DFT results

Task: estimate the GGA-PBEsol result for a (010)-oriented surface of N₆ScY₂Zr₃ (space group C2/m, monoclinic) (film 4.9 angstroms in thickness).
Answer: surface energy 2.7 J/m²

Q: What does HSE03 give for a (100)-oriented surface of Ca₂MgO₃ (space group Immm, orthorhombic) (film 9.7 angstroms in thickness) (remark: doubtful: it includes the strain energy of another functional's geometry)?
A: The surface energy is 1.7 J/m².

Q: What does PET-OMat-S (machine-learned potential) give for the (101) surface of Nb2Si (space group I4/mcm) (9.8 Å film)?
A: The surface energy is 2.3 J/m².

Q: What does PET-OMat-S (machine-learned potential) give for a (10-11)-oriented surface of Co₂Ni₂Pt (space group R-3m, rhombohedral) (film 8.9 angstroms in thickness)?
A: The surface energy is 2.1 J/m².

Task: estimate the SevenNet-0 (machine-learned potential) result for a (110)-oriented surface of Fe₄GaZn (space group C2/m, monoclinic) (film 3.5 angstroms in thickness) (remark: doubtful).
Answer: surface energy 2.5 J/m²

Task: estimate the r²SCAN result for the (10-10) surface of Nb3W2Mo4 (space group P-3m1) (3.9 Å film).
Answer: surface energy 3.1 J/m²

Task: estimate the r²SCAN result for a (100)-oriented surface of Bi₃La (space group I4/mmm, tetragonal) (film 4.7 angstroms in thickness).
Answer: surface energy 0.5 J/m²

Q: What does GGA-PBEsol give for a (110)-oriented surface of AlCuNbNi (space group F-43m, cubic) (film 8.5 angstroms in thickness)?
A: The surface energy is 2.0 J/m².

Task: estimate the WC result for a (10-10)-oriented surface of Ag₃Sn (space group P6₃/mmc, hexagonal) (film 10.3 angstroms in thickness) (remark: doubtful: it includes the strain energy of another functional's geometry).
Answer: surface energy 0.8 J/m²

Q: What does r2SCAN+SOC give for a (110)-oriented surface of In₃Sc₂ (space group P4/m, tetragonal) (film 10.0 angstroms in thickness) (remark: doubtful: it includes the strain energy of another functional's geometry)?
A: The surface energy is 1.3 J/m².

Q: What does r²SCAN give for a (001)-oriented surface of HgKS (space group C2/m, monoclinic) (film 21.3 angstroms in thickness)?
A: The surface energy is 0.2 J/m².

Task: estimate the GGA-PBEsol result for a (001)-oriented surface of BiCoZr₃ (space group P2₁/m, monoclinic) (film 13.9 angstroms in thickness).
Answer: surface energy 1.3 J/m²

Q: What does r2SCAN+SOC give for a (110)-oriented surface of Hf₃P (space group I-4, tetragonal) (film 15.0 angstroms in thickness) (remark: doubtful: it includes the strain energy of another functional's geometry)?
A: The surface energy is 2.0 J/m².

Q: What does r2SCAN+rVV10 give for a (110)-oriented surface of AlCrCu (space group P4/nmm, tetragonal) (film 8.3 angstroms in thickness)?
A: The surface energy is 2.2 J/m².

Task: estimate the AM05 result for a (101)-oriented surface of Ag₄AlZn₅ (space group P4/mmm, tetragonal) (film 11.0 angstroms in thickness) (remark: doubtful: it includes the strain energy of another functional's geometry).
Answer: surface energy 1.3 J/m²

Q: What does r2SCAN+rVV10 give for a (100)-oriented surface of Al₄MgY (space group Immm, orthorhombic) (film 6.7 angstroms in thickness)?
A: The surface energy is 1.3 J/m².

Q: What does GGA-PBEsol give for a (001)-oriented surface of AlInPSb (space group P2₁/m, monoclinic) (film 9.7 angstroms in thickness)?
A: The surface energy is 0.4 J/m².

Task: estimate the GGA-PBEsol result for a (11-20)-oriented surface of LiLuSTe (space group P3m1, trigonal) (film 10.2 angstroms in thickness).
Answer: surface energy 0.6 J/m²

Task: estimate the GGA-PBEsol result for the (110) surface of MgPd2Zn (space group P4/mmm) (6.2 Å film).
Answer: surface energy 1.4 J/m²

Task: estimate the r²SCAN result for the (001) surface of UMoC2 (space group Pnma) (5.5 Å film).
Answer: surface energy 3.1 J/m²

Task: estimate the r²SCAN result for a (10-10)-oriented surface of CaCu₆Y₂ (space group P6/mmm, hexagonal) (film 12.5 angstroms in thickness).
Answer: surface energy 1.4 J/m²

Q: What does MACE-MPA-0 (machine-learned potential) give for a (0001)-oriented surface of Co₃Nb₂Zn₂ (space group R-3m, rhombohedral) (film 12.6 angstroms in thickness)?
A: The surface energy is 1.2 J/m².

Task: estimate the r²SCAN result for a (11-20)-oriented surface of Co₇Ir (space group R-3m, rhombohedral) (film 6.3 angstroms in thickness) (remark: doubtful: the cells may be in different spin or electronic states, so their differences needn't come from the stated change).
Answer: surface energy 2.5 J/m²

Task: estimate the GGA-PBEsol result for the (11-20) surface of Ti4C3Bi (space group R-3m) (6.3 Å film).
Answer: surface energy 2.5 J/m²

Q: What does HSE06 give for the (11-20) surface of V4SnC2Se (space group P-6m2) (4.6 Å film) (remark: doubtful: it includes the strain energy of another functional's geometry)?
A: The surface energy is 1.7 J/m².

Task: estimate the r²SCAN result for the (0001) surface of Co2Se3 (space group R-3c) (10.3 Å film).
Answer: surface energy 1.0 J/m²

Task: estimate the PET-OMat-S (machine-learned potential) result for a (101)-oriented surface of N₂SbU₂ (space group I4/mmm, tetragonal) (film 3.6 angstroms in thickness).
Answer: surface energy 1.1 J/m²

Task: estimate the MACE-MPA-0+D3(BJ) (machine-learned potential) result for a (010)-oriented surface of Ga₂SSeTe (space group Cc, monoclinic) (film 10.3 angstroms in thickness).
Answer: surface energy 0.7 J/m²

Q: What does LDA give for the (11-20) surface of Pb2SeTe (space group R3m) (8.7 Å film)?
A: The surface energy is 0.4 J/m².

Q: What does SevenNet-l3i5 (machine-learned potential) give for a (010)-oriented surface of BeSeTe₃Zn₃ (space group Cm, monoclinic) (film 4.1 angstroms in thickness)?
A: The surface energy is 0.2 J/m².

Q: What does r²SCAN give for a (010)-oriented surface of CdKSnTe₄Tl (space group I222, orthorhombic) (film 16.8 angstroms in thickness)?
A: The surface energy is 0.2 J/m².

Q: What does BEEF-vdW give for a (11-20)-oriented surface of Ba₂PtSi (space group R3m, rhombohedral) (film 8.6 angstroms in thickness) (remark: doubtful: it includes the strain energy of another functional's geometry)?
A: The surface energy is 0.5 J/m².